r2SCAN+rVV10 gives the reaction Si-O + HF → Si-F + H-O of one molecule with one Si-O bond in densified amorphous SiO₂ network (one bond chosen for product stability, 1.64 Å long, coordination 4 O at the attacked Si and 2 Si at the leaving O, angle at that O 123°) (remark: barely checked against measurements; the glass is a bond-switching model; probably about 0.2 eV too low, to judge by coupled cluster on molecules; a higher saddle may lie on the way) a barrier height ΔE‡ relative to the infinitely separated molecule and glass of 0.52 eV and an activation energy relative to the molecule's lowest-energy state next to the bond of 0.50 eV. transition-state theory on r2SCAN+rVV10 predicts that the reaction BuPO3H2 → O2P(OH)Bu* + H* (by O-H scission; BuPO3H2 = butylphosphonic acid) on clean ruthenium (0001) surface (1.01 nm² surface unit cell, gas-phase pressure of 10 Pa) (remark: this method missed its lab check on sticking probabilities) has a log10(net TOF / s⁻¹) at 150 °C, without competing reactions of 4.3, a log10(net TOF / s⁻¹) at 250 °C, without competing reactions of 4.3, a log10(net TOF / s⁻¹) at 350 °C, without competing reactions of 4.3 and a log10(net TOF / s⁻¹) at 450 °C, without competing reactions of 4.2.